gaseous MoO2(NMe2)2⁺, doublet, cation of: bis(dimethylamido)dioxomolybdenum by ωB97X-D3(BJ) -> O-Mo-O bond angle 115 °